First-principles data

According to harmonic transition-state theory on optB88-vdW//rev-vdW-DF2, the reaction of adsorbed cyclo[CCHCH(O)CHCHCH] with adsorbed O to adsorbed cyclo[CCCH(O)CHCHCH] and OH on Ru(10-15) (remark: the same calculation in rev-vdW-DF2 missed its lab check on barriers) has a log10 of the forward rate constant in s⁻¹ (200 °C, per site at unit coverages) of -0.1, a log10 of the forward rate constant in s⁻¹ (300 °C, per site at unit coverages) of 2.3, a log10 of the forward rate constant in s⁻¹ (400 °C, per site at unit coverages) of 4.0 and a log10 of the backward rate constant in s⁻¹ (300 °C, per site at unit coverages) of 1.7.
At the harmonic transition-state theory on r2SCAN+rVV10//rev-vdW-DF2 level, H atom transfer from adsorbed CHOH to the Si-terminated TaSi2(10-12) surface, leaving HCO* (remark: the same calculation in rev-vdW-DF2 missed its lab check on barriers; the surface itself rearranges) shows a log10 of the forward rate constant in s⁻¹ (200 °C) of 8.9, a log10 of the forward rate constant in s⁻¹ (300 °C) of 9.6, a log10 of the forward rate constant in s⁻¹ (400 °C) of 10.1 and a log10 of the backward rate constant in s⁻¹ (300 °C, per site at unit coverages) of 3.0.
According to harmonic transition-state theory on r2SCAN+rVV10//rev-vdW-DF2, the dissociation of CH3N* into CH3* and N* on the Si-terminated TiSi(210) surface (lattice parameters b < c < a) (remark: the same calculation in rev-vdW-DF2 missed its lab check on barriers) has a log10 of the forward rate constant in s⁻¹ (200 °C) of -5.0, a log10 of the forward rate constant in s⁻¹ (300 °C) of -1.8, a log10 of the forward rate constant in s⁻¹ (400 °C) of 0.5 and a log10 of the backward rate constant in s⁻¹ (300 °C, per site at unit coverages) of -1.0.
At the harmonic transition-state theory on r2SCAN+rVV10//rev-vdW-DF2 level, MoOCl4(ads) → MoOCl3(ads) + Cl(ads) on Si-terminated tetragonal MoSi2(112) (remark: the same calculation in rev-vdW-DF2 missed its lab check on barriers; the surface itself rearranges; the barrier may be too low, as DFT didn't follow the whole path; it probably has a faster way to split) shows a log10 of the forward rate constant in s⁻¹ (200 °C) of 11.0, a log10 of the forward rate constant in s⁻¹ (300 °C) of 11.3, a log10 of the forward rate constant in s⁻¹ (400 °C) of 11.5, a log10 of the backward rate constant in s⁻¹ (300 °C, per site at unit coverages) of -1.7 and a log10 of the reaction probability per collision from the gas (300 °C) of 0.0.
According to harmonic transition-state theory on rev-vdW-DF2, the elementary step MoO2(NH3)Cl2* → MoO2(NH2)Cl2* + H* on β-Mo2N(001) (Mo/N termination) (remark: this method missed its lab check on barriers; only an estimate, as no saddle converged) has a log10 of the forward rate constant in s⁻¹ (200 °C) of -6.9, a log10 of the forward rate constant in s⁻¹ (300 °C) of -3.5, a log10 of the forward rate constant in s⁻¹ (400 °C) of -1.0 and a log10 of the backward rate constant in s⁻¹ (300 °C, per site at unit coverages) of -1.9.
According to harmonic transition-state theory on rev-vdW-DF2, the reaction Ni(iPr-amd)2* → Ni(iPr-amd)* + iPr-amd* on Ni/Si-terminated NiSi(111) (iPr-amd: N,N'-diisopropylacetamidinate) (remark: this method missed its lab check on barriers; the barrier may be far too high, as the path may not begin at the reactant's lowest pose) has a log10 of the forward rate constant in s⁻¹ (200 °C) of 2.7, a log10 of the forward rate constant in s⁻¹ (300 °C) of 4.4, a log10 of the forward rate constant in s⁻¹ (400 °C) of 5.5, a log10 of the backward rate constant in s⁻¹ (300 °C, per site at unit coverages) of -19.2 and a log10 of the reaction probability per collision from the gas (300 °C) of 0.0.
At the harmonic transition-state theory on RPBE//rev-vdW-DF2 level, cyclo[CCHCHCHCHCH]* + * → cyclo[CCHCHCCHCH]* + H* over W(110) shows a log10 of the forward rate constant in s⁻¹ (200 °C) of 3.8, a log10 of the forward rate constant in s⁻¹ (300 °C) of 5.4, a log10 of the forward rate constant in s⁻¹ (400 °C) of 6.5 and a log10 of the backward rate constant in s⁻¹ (300 °C, per site at unit coverages) of 4.0.
According to harmonic transition-state theory on optB88-vdW//rev-vdW-DF2, H atom transfer from adsorbed SiHCl2 to the Si-terminated Mo5Si3(110) surface, leaving SiCl2* (remark: the same calculation in rev-vdW-DF2 missed its lab check on barriers) has a log10 of the forward rate constant in s⁻¹ (200 °C) of 6.0, a log10 of the forward rate constant in s⁻¹ (300 °C) of 7.3, a log10 of the forward rate constant in s⁻¹ (400 °C) of 8.2 and a log10 of the backward rate constant in s⁻¹ (300 °C, per site at unit coverages) of 5.9.
At the harmonic transition-state theory on RPBE//rev-vdW-DF2 level, Ta(CH3)3Cl* + AlH3Cl* -> TaH(CH3)3Cl* + AlH2Cl* on Al-terminated Al3Ta (110) shows a log10 of the forward rate constant in s⁻¹ (200 °C, per site at unit coverages) of 5.8, a log10 of the forward rate constant in s⁻¹ (300 °C, per site at unit coverages) of 7.1, a log10 of the forward rate constant in s⁻¹ (400 °C, per site at unit coverages) of 8.1 and a log10 of the backward rate constant in s⁻¹ (300 °C, per site at unit coverages) of 6.8.
At the harmonic transition-state theory on rev-vdW-DF2 level, the reaction SiN(CH3)2* + H* → HN(CH3)2* + Si* on Si-terminated C49-TiSi2(021) (axes a < c < b) (remark: this method missed its lab check on barriers; the saddle is only one stage's, and another may be higher; DFT didn't follow the whole path) shows a log10 of the forward rate constant in s⁻¹ (200 °C, per site at unit coverages) of -1.9, a log10 of the forward rate constant in s⁻¹ (300 °C, per site at unit coverages) of 0.7, a log10 of the forward rate constant in s⁻¹ (400 °C, per site at unit coverages) of 2.5 and a log10 of the backward rate constant in s⁻¹ (300 °C, per site at unit coverages) of 6.0.
According to harmonic transition-state theory on RPBE//rev-vdW-DF2, Mo(CO)4(a) → Mo(CO)3(a) + CO(a) on the molybdenum (321) surface has a log10 of the forward rate constant in s⁻¹ (200 °C) of 4.8, a log10 of the forward rate constant in s⁻¹ (300 °C) of 6.1, a log10 of the forward rate constant in s⁻¹ (400 °C) of 7.0 and a log10 of the backward rate constant in s⁻¹ (300 °C, per site at unit coverages) of 3.8.
According to harmonic transition-state theory on RPBE//rev-vdW-DF2, CN* dissociation to C* and N* on CoSi2(111) terminated by Si (remark: a much lower path may exist) has a log10 of the forward rate constant in s⁻¹ (200 °C) of -12.3, a log10 of the forward rate constant in s⁻¹ (300 °C) of -7.9 and a log10 of the forward rate constant in s⁻¹ (400 °C) of -4.9.
At the harmonic transition-state theory on RPBE//rev-vdW-DF2 level, the reaction cyclo[CCH(O)CH2CH2CHCHCH2CH2]* → cyclo[CCH(O)CH2CH2CCHCH2CH2]* + H* on Ir(111) shows a log10 of the forward rate constant in s⁻¹ (200 °C) of 13.0, a log10 of the forward rate constant in s⁻¹ (300 °C) of 13.0, a log10 of the forward rate constant in s⁻¹ (400 °C) of 13.1 and a log10 of the backward rate constant in s⁻¹ (300 °C, per site at unit coverages) of 7.6.
According to harmonic transition-state theory on optB88-vdW//rev-vdW-DF2, the conversion of Al(N(CH3)2)(acac)* to Al(acac)* plus N(CH3)2* on a CoAl(110) slab with a mixed Al/Co top layer (acac: acetylacetonate) (remark: the same calculation in rev-vdW-DF2 missed its lab check on barriers) has a log10 of the forward rate constant in s⁻¹ (200 °C) of 2.6, a log10 of the forward rate constant in s⁻¹ (300 °C) of 4.3, a log10 of the forward rate constant in s⁻¹ (400 °C) of 5.6 and a log10 of the backward rate constant in s⁻¹ (300 °C, per site at unit coverages) of 8.7.
According to harmonic transition-state theory on rev-vdW-DF2, the reaction SiI3N(C(CH3)(NCH3))(CH3)* → Me-amd* + SiI3* on Si-terminated MnP-type RhSi(011) (axes b < a < c) (Me-amd: N,N'-dimethylacetamidinate) (remark: this method missed its lab check on barriers; a lower, chelated state may have been missed; only an estimate, as no saddle converged; a reactant or product has no intact minimum; further bonds break past the saddle) has a log10 of the forward rate constant in s⁻¹ (200 °C) of 8.1, a log10 of the forward rate constant in s⁻¹ (300 °C) of 9.1 and a log10 of the forward rate constant in s⁻¹ (400 °C) of 9.8.
At the harmonic transition-state theory on RPBE//rev-vdW-DF2 level, the bond-scission step CH3C(O)2CHC(CH3)O(a) → acac(a) + O(a) on the Rh(111) slab (acac: acetylacetonate) shows a log10 of the forward rate constant in s⁻¹ (200 °C) of 9.1, a log10 of the forward rate constant in s⁻¹ (300 °C) of 9.6, a log10 of the forward rate constant in s⁻¹ (400 °C) of 10.0 and a log10 of the backward rate constant in s⁻¹ (300 °C, per site at unit coverages) of 3.6.